Simulation summary

HfF4 (100) surface, reaction Hf* + 4 F* + 3 Hhfac(g) → Hf vacancy + HfF(hfac)3(g) + 3 HF(g) at a top Hf atom (originally bonded to 6 F), 1.52 nm² cell
functional: r2SCAN+rVV10
remark: this method missed its lab check on which materials etch
overall reaction energy per atom removed: 3.04 eV

In_Al in Al3Ta(110) (Al termination, depth 4.0 Å)
functional: RPBE on rescaled rev-vdW-DF2 geometries
remark: the same calculation in rev-vdW-DF2 missed its lab check on pure metals
formation energy of substitutional In at the Al site relative to InH3(g) − 3/2 H2(g) and Al(s): -0.36 eV

clean (10-10) surface of GaN, reaction Al(CH3)3(g) → Al(CH3)2* + CH3* (dissociative adsorption; Al(CH3)2 goes to the N atom and CH3 to the Ga atom) at two top atoms that surface each other across a trough (bare Ga and bare N), 1.32 nm² cell
functional: HSE06-D3(BJ)//r2SCAN+rVV10
remark: r2SCAN+rVV10 missed its lab check on barriers
activation barrier from the adsorbed state: 0.08 eV
TS energy vs. separated reactants: -2.20 eV
activation energy for the back reaction: 0.40 eV

rutile tin dioxide (P4_2/mnm), substitutional H on the O site, charge +1
functional: r2SCAN
remark: rough, as a distortion around the defect is nearly unstable
stretching force constant between hydrogen and each of its 2 nearest tin atoms: -0.7 eV/Å²
spring constant for stretching between hydrogen and the 3rd closest tin atom: -0.9 eV/Å²
radial force constant of the shortest H–O pair: 2.4 eV/Å²

gaseous MoH2Cl3, name: trichlorodihydridomolybdenum
functional: CCSD(T)//ωB97X-D3(BJ)
remark: not checked against measurements
ionisation energy (vertical): 8.93 eV
first adiabatic ionization energy (cation relaxes to a rearranged structure): 8.47 eV
vertical electron affinity (VEA): 1.95 eV
adiabatic electron affinity (EA_a): 2.65 eV
E(neutral) − E(anion) at the anion's equilibrium geometry: 3.31 eV

gas-phase dissociative electron attachment e⁻ + RhMe3 → RhMe2⁻ + CH3
functional: CCSD(T)//ωB97X-D3(BJ)
remark: not checked against measurements
Eth (thermochemical, 0 K): 1.46 eV

La interstitial in a-AlN, charge +3, Fermi level at mid-gap, mean over cells' lowest sites
functional: PBEsol on r2SCAN geometries
remark: not checked against measurements; a learned potential made the glass; the glass settled further in some cells
solution energy relative to bulk La: -0.20 eV
E_sol vs. isolated La atom: -4.95 eV

gaseous Y(SH)⁻, anion of: (sulfanyl)yttrium
functional: ωB97M-V//ωB97X-D3(BJ)
2S+1 (ground state): 2

gas-phase oxidative addition Ir(EtCp) + CH3CH2I → Ir(C2H5)(EtCp)I
functional: ωB97X-D3(BJ)
internuclear distance R(C-I) of the ruptured bond in the reaction product: 3.28 angstrom
residual C···I Mayer bond order in the product after cleavage of that bond: 0.02
length of the new iridium–carbon bond in the reaction product: 2.06 angstrom
Mayer bond order (MBO) of the newly formed Ir–C bond in the product: 0.92
length of the new iridium–iodine bond in the reaction product: 2.57 angstrom
Mayer bond order (MBO) of the newly formed Ir–I bond in the product: 0.92

decomposition of surface-bound SiCl(CH3)3 to surface-bound Si(CH3)3 and chlorine adatom on Cu(111)
functional: r2SCAN+rVV10//rev-vdW-DF2
remark: not checked against measurements
ΔEr (each adsorbed species calculated separately): -0.44 eV

clean Cu2O(111) surface, ordered monolayer of the alcohol C10H5F17O (R-OH → RO* + H*, R = 1H,1H,2H,2H-perfluorodecyl, H* on a surface anion), 2.15 molecules per nm², 2 per cell
functional: BEEF-vdW on rev-vdW-DF2 geometries
remark: this kind of calculation missed its lab check; such changes were mostly too negative; a non-stoichiometric surface may be more stable; protons moved, so the layer isn't quite the equation's product; includes a rearrangement of the surface
change in work function after coating, taken as the vacuum-level step with band bending neglected: -0.97 eV

amorphous In-Ga-Zn oxide (In:Ga:Zn = 3:1:2), In atom (bonded to 5 O and 1 H; to 6 O without the defect; 2.20 Å from the defect) at an O vacancy holding one H (charge +1; as H on metal; the missing O was bonded to 3 In; nearest metals In at 2.0 Å, In at 2.0 Å, In at 2.2 Å, Ga at 3.5 Å and Zn at 3.7 Å)
functional: r2SCAN
remark: such values missed their lab check, which had only other elements; a learned potential made the glass
quadrupole coupling constant C_Q of ¹¹⁵In: -219 MHz
asymmetry parameter η of the electric field gradient tensor: 0.76

bare RuAl(110), surface Al atom (bonded to 6 Ru and 3 Al, and to C and Ru of the adsorbate; level with the adsorbate-free surface's top heavy atom) beside intact adsorbed tricarbonyl(2,3-dimethylbutadiene)ruthenium, coverage 1.00 per nm²
functional: r2SCAN on r2SCAN+rVV10 geometries
remark: at best metastable, as a reacted form is lower
net Bader charge of the aluminum atom in the ground state: 1.93 e
Bader charge on Al in the core-hole state, including the charge of the hole: 0.55 e

HfN (Fm-3m), Al on N's site, rich limits set by the pure elements or spontaneous vacancies, ignoring other compounds
functional: RPBE on r2SCAN geometries
remark: not checked against measurements
dissolution energy of Al from bulk Al (Hf-rich): 4.91 eV
dissolution energy of Al from bulk Al (N-rich): 5.67 eV

Si(100)-(2×1):H with one H per dimer atom, reaction GeCl4 → GeCl3* + Cl*, 1.18 nm² cell
functional: optB88-vdW//r2SCAN+rVV10
remark: not checked against measurements
energy of the adsorbed products relative to the separated reactants: -1.10 eV

ferroelectric Pca21-phase ZrO2 with uncompensated V_O (3.12% of O sites), (111) film at +2% biaxial strain, Zr32O62 cell, single domain, axis 1 the long one and 3 along the polarization as counted from fluorite
functional: PBEsol
remark: not checked against measurements
stiffness coefficient C11: 304 GPa
stiffness coefficient C22: 342 GPa
stiffness coefficient C33: 323 GPa
stiffness coefficient C23: 107 GPa
stiffness coefficient C13: 86 GPa
stiffness coefficient C12: 114 GPa